Q: What does harmonic transition-state theory on rev-vdW-DF2 give for HCOO* → CO2* + H* on Ru(10-11) (remark: this method missed its lab check on barriers)?
A: The log10 of the forward rate constant in s⁻¹ (200 °C) is 8.0, the log10 of the forward rate constant in s⁻¹ (300 °C) is 8.8, the log10 of the forward rate constant in s⁻¹ (400 °C) is 9.3 and the log10 of the backward rate constant in s⁻¹ (300 °C, per site at unit coverages) is 7.3.